With PET-OMat-S (machine-learned potential), we obtain for a neutral Sr vacancy in Sr2Ir3Rh in R-3m (24-atom cell, from the pure elements) an E_f of 2.9 eV.

Calculations on a neutral Ge vacancy (next to 8 Ge, 2 Nb, 1 Si and 3 Ti) in Ti3NbGe5Si3 in P2 (36-atom cell, from the pure elements) with PBEsol yield an E_f of 2.0 eV.

With r²SCAN+SOC, we obtain for V_{Ge}^{×} (site 4 of 4) in tetragonal Ge3C2 in No. 119 (50-atom cell, Ge-rich) (remark: doubtful: it includes the strain energy of another functional's geometry) an E_f of -4.6 eV.

With HSE06, we obtain for Rh_{Ti}^{×} in tetragonal ZnRh9Ti2 in No. 123 (48-atom cell, from the pure elements) (remark: doubtful: it includes the strain energy of another functional's geometry) an E_f of 3.1 eV.

With PET-OMat-S (machine-learned potential), we obtain for V_{Pd}^{×} (site 1 of 2) in monoclinic Pd2Te2SeS in No. 4 (24-atom cell, from the pure elements) (remark: doubtful: it includes the strain energy of another functional's geometry) an E_f of 1.3 eV.

With r2SCAN, we obtain for a neutral N interstitial in La2Au4Ga3Si in P-4m2 (30-atom cell, from the pure elements) an E_f of -0.2 eV.

With r2SCAN, we obtain for As_{In}^{×} in tetragonal AlGa2In2As5 in No. 119 (30-atom cell, from the pure elements) an E_f of 2.1 eV.

Calculations on a neutral O vacancy (site 2 of 5) in Sc2AlNbO7 in Cm (33-atom cell, from the pure elements) with r²SCAN+D3(BJ)-ATM yield an E_f of 6.7 eV.

Calculations on V_{Na}^{×} (site 1 of 2) in rhombohedral PbSrNa2Cl6 in No. 146 (40-atom cell, from the pure elements) with vdW-DF2 (remark: doubtful: it includes the strain energy of another functional's geometry) yield an E_f of 4.9 eV.

With optPBE-vdW, we obtain for a neutral Ge-on-C antisite in SnSi4C2Ge3 in Cm (30-atom cell, from the pure elements) (remark: doubtful: it includes the strain energy of another functional's geometry) an E_f of 0.0 eV.

With PET-OMat-S (machine-learned potential), we obtain for neutral antisite vanadium on the Zn sublattice in tetragonal ZnCo2V2 in No. 127 (30-atom cell, from the pure elements) an E_f of 0.7 eV.

Calculations on a neutral Te vacancy (site 7 of 7) in Pb4Cd2SnTe7 in Cm (42-atom cell, from the pure elements) with r²SCAN+rVV10+SOC (remark: doubtful: it includes the strain energy of another functional's geometry) yield an E_f of 2.1 eV.

With r2SCAN, we obtain for v_{Ta}^{×} (site 3 of 3) in tetragonal VTiTa3C5 in No. 107 (50-atom cell, from the pure elements) an E_f of 4.2 eV.

Calculations on V_{Mo}^{×} (site 4 of 4) in rhombohedral Mo2S3Se in No. 160 (36-atom cell, from the pure elements) with r²SCAN-L (remark: doubtful: it includes the strain energy of another functional's geometry) yield an E_f of 5.5 eV.

With HSE06, we obtain for V_{Ga}^{×} (site 1 of 3) in trigonal Al3Ga3P5Sb in No. 156 (36-atom cell, from the pure elements) (remark: doubtful: it includes the strain energy of another functional's geometry) an E_f of 4.8 eV.

Calculations on a neutral Ca vacancy in SrCaTe4 in P4/nbm (24-atom cell, from the pure elements) with PBEsol yield an E_f of 3.9 eV.

Calculations on V_{Te}^{×} (site 3 of 3) in trigonal Zn4Cd2S3Te3 in No. 156 (48-atom cell, from the pure elements) with r²SCAN+D3(BJ)-ATM+SOC (remark: doubtful: it includes the strain energy of another functional's geometry) yield an E_f of 3.7 eV.

Calculations on V_{S}^{×} (site 1 of 4) in monoclinic WSSe in No. 6 (24-atom cell, from the pure elements) with LDA yield an E_f of 4.1 eV.

With PET-OMat-S (machine-learned potential), we obtain for V_{Tl}^{×} (site 2 of 2) in rhombohedral Tl2YRbCl6 in No. 146 (30-atom cell, from the pure elements) an E_f of 2.2 eV.

Calculations on Cl_{i}^{×} in monoclinic manganese(IV) chloride in No. 13 (30-atom cell, Cl-rich) with HSE06 (remark: doubtful: it includes the strain energy of another functional's geometry) yield an E_f of 0.5 eV.

With HSE06, we obtain for a neutral Cl interstitial in SnClBr in Pnma (24-atom cell, from the pure elements) (remark: doubtful: it includes the strain energy of another functional's geometry) an E_f of 0.9 eV.

With r2SCAN, we obtain for V_{As}^{×} (next to 3 Al and 1 Ga) in trigonal Al3Ga3N4As2 in No. 156 (36-atom cell, from the pure elements) an E_f of -0.6 eV.

Calculations on a neutral W-on-Mo antisite (site 1 of 2) in a sheet of W3Mo2S10 (30-atom cell, from the pure elements) with PBEsol yield an E_f of 0.2 eV.

With r2SCAN, we obtain for Ag_{i}^{×} in cubic AgY2Mg in No. 225 (32-atom cell, from the pure elements) an E_f of 0.9 eV.

Calculations on V_{Pd}^{×} in trigonal Pd2IrTe6 in No. 162 (27-atom cell, from the pure elements) with r²SCAN+SOC (remark: doubtful: it includes the strain energy of another functional's geometry) yield an E_f of 1.5 eV.

Calculations on a neutral P-on-Pt antisite (site 1 of 4) in Ca2HfPt7P3 in I-4m2 (26-atom cell, from the pure elements) with PET-OMat-S (machine-learned potential) yield an E_f of 2.0 eV.

With HSE06, we obtain for V_{Ta}^{×} (site 4 of 5) in triclinic MoTa5Hf2C6 in No. 1 (28-atom cell, from the pure elements) (remark: doubtful: it includes the strain energy of another functional's geometry) an E_f of 5.8 eV.

With vdW-DF3-opt1, we obtain for Sb_{Sc}^{×} (12-fold site) in trigonal WSc6Sb2 in No. 157 (27-atom cell, from the pure elements) (remark: doubtful: it includes the strain energy of another functional's geometry) an E_f of 0.6 eV.

With r²SCAN+rVV10, we obtain for V_{N}^{×} (site 5 of 5) in rhombohedral Al3B2N5 in No. 160 (40-atom cell, from the pure elements) an E_f of 5.8 eV.

Calculations on V_{Rh}^{×} in tetragonal PtRh4 in No. 87 (30-atom cell, Pt-rich) with PBEsol yield an E_f of 1.7 eV.

Calculations on Ge_{Ca}^{×} in tetragonal ZnCu4Ca2Ge3 in No. 115 (30-atom cell, from the pure elements) with r²SCAN+rVV10 yield an E_f of 3.4 eV.

With PBEsol, we obtain for a neutral Ga-on-Cr antisite in CrRh6Ga in P4/mmm (32-atom cell, from the pure elements) an E_f of -0.4 eV.